transition state of the gas-phase reaction Mo(cyclo[CH2CHCHCHCHCHCH])(CO)2 + Si(OH)(NH2)3 → MoH(cyclo[CH2CHCHCHCHCHCH])(OSi(NH2)3)(CO)2, singlet path; second reactant: a molecular model of a silanol on nitride; surface modeled: silicon nitride by ωB97X-D3(BJ) -> length of the H-O bond being cleaved 1.47 Å, Mayer bond order of the scissile hydrogen–oxygen bond 0.19, bond-forming Mo···H distance 1.68 Å, Mayer bond order (MBO) of the Mo–H bond being formed 0.59, bond-forming Mo···O distance 2.17 Å, Mayer bond order (MBO) of the Mo–O bond being formed 0.42
two-atom system of uncharged Mn and Pb in free space, lowest state identified, spin-unrestricted SCF by scalar-relativistic r2SCAN -> ⟨S**2⟩ at r = 2.4 Å 5.44
Si2ON2 in #36, Na_i defect by DD-RSH-CAM (remark: a lower state may be missing; the carriers may be the host's own; a further charge may be stable; this method missed its lab check) -> only stable charge state 1 e
amorphous In-Ga-Zn oxide (In:Ga:Zn = 3:1:2), In atom (bonded to 4 O; 3.66 Å from the defect) at interstitial H (charge -1; as H on metal; nearest metals Zn at 1.7 Å, Ga at 1.8 Å, In at 2.6 Å, Ga at 3.2 Å and Zn at 3.2 Å) by DFT (r2SCAN) (remark: not checked against measurements; a learned potential made the glass; usually not the lowest form at this charge; without the cell's charged background, about 0.2 eV higher per unit of positive charge; with the core hole its sign may differ) -> initial-state contribution to the In 1s binding energy shift from the average over In atoms in the defect-free film -0.08 eV, initial-state In 1s core-level binding energy shift relative to the same atom in the defect-free structure -0.17 eV
Al-terminated Al3Ta(110) with an adsorbed N atom by rev-vdW-DF2 -> shortest N-Al distance (adsorbate N, surface Al) 1.83 Å, shortest N-Ta distance (adsorbate N, surface Ta) 2.06 Å
gaseous Ni(allyl)⁻, anion of: (allyl)nickel by ωB97M-V//ωB97X-D3(BJ) -> multiplicity of the electronic ground state 3
gas-phase reaction SnCl3(iPr-amd) → SnCl3 + iPr-amd, iPr-amd: N,N'-diisopropylacetamidinato by a collision-limit estimate on r2SCAN-D4//PBE0-D3(BJ) (remark: not checked against measurements) -> upper bound on log10(k∞/s⁻¹) at 200 °C -12.5, upper bound on log10(k∞/s⁻¹) at 300 °C -6.7, upper bound on log10(k∞/s⁻¹) at 400 °C -2.6
amorphous In-Ga-Zn oxide (In:Ga:Zn = 5:1:6), O atom (bonded to 2 In and 1 Zn; to 3 In and 1 Zn without the defect; 2.84 Å from the defect) at an O vacancy holding one H (charge +1; as H on metal; the missing O was bonded to 1 In, 1 Ga and 1 Zn; nearest metals Zn at 1.8 Å, Ga at 2.0 Å, In at 2.7 Å, Zn at 3.3 Å and Zn at 3.4 Å) by LAK on r2SCAN geometries (remark: such values missed their lab check; a learned potential made the glass) -> ¹⁷O C_Q 2.92 MHz
elementary step SiI3N(C(CH3)(NCH3))(CH3)* → SiI3* + Me-amd* over Ni-terminated δ-Ni2Si(100) in the b < a < c setting, Me-amd: N,N'-dimethylacetamidinate by RPBE//rev-vdW-DF2 (remark: a lower, chelated state may have been missed; the path may rise further; only an estimate, as no saddle converged; further bonds break past the saddle) -> reaction barrier measured from the adsorbed reactant 0.14 eV
antiparallel bilayer of WSi2N4 with its upper layer shifted 5/6 of the cell's long diagonal from AbBcBbA AcCbCcA stacking, sites lettered from the bottom, anions in capitals, AbBcBbA BaAcAaB is at 1/3 by r2SCAN+rVV10 (remark: not checked against measurements) -> energy relative to AbBcBbA BaAcAaB stacking 60.94 meV per unit cell, interlayer gap Δz between the interfacial atomic planes 3.282 Å
yttrium rhodium carbide (YRh3C) in #221, r2SCAN-relaxed structure by hybrid DFT (HSE06) -> product of bulk resistivity and electron mean free path, ρ₀λ, for constant mean free path 74.9 ×10⁻¹⁶ Ω m²
single Nb-for-Mo substitution in a freestanding 2H-MoS2 monolayer strained in plane to ε_xx = ε_yy = +2% by rev-vdW-DF2 (remark: a lower bound, as the guest's own compounds aren't counted; not checked against measurements) -> formation energy of the neutral defect under Mo-rich conditions, with μ_Nb referenced to bcc Nb -0.54 eV, formation energy of the neutral defect under S-rich conditions, with μ_Nb referenced to bcc Nb -3.18 eV
gaseous HfCl(NH2)3, name: triamidochlorohafnium by ωB97X-D3(BJ) -> internuclear separation R(Hf–Cl) 2.384 Å, Hf–N distance (center to ligand) 2.031 Å, θ_Cl-Hf-N 112 degrees, θ_N-Hf-N 107 degrees
one Sn atom on free-standing monolayer 1H-MoS2 with one Mo vacancy by HSE06+rVV10 on r2SCAN+rVV10 geometries (remark: not checked against measurements; a trap on the path costs more to leave; leaving the opening costs more) -> through-plane migration barrier across the sheet from the landing site 0.51 eV
layer of atomic N on the Pt(111) surface, N coverage of 4.2 atoms/nm² by BEEF-vdW on rescaled rev-vdW-DF2 geometries (remark: the same calculation in rev-vdW-DF2 missed its lab check on pure metals; metastable, as a structure with two adatoms bonded lies lower) -> mean adsorption energy per N atom (N taken from gaseous NH3 minus 3/2 H2, negative if exothermic) 1.38 eV
the gas-phase dissociative electron attachment e⁻ + W(NtBu)(NMe2) → W(NMe2)⁻ + NtBu by B2GP-PLYP-D3(BJ)//ωB97X-D3(BJ) (remark: not checked against measurements; a ground state's spin is unsure) -> minimum energy thermochemically required for the reaction at 0 K 5.29 eV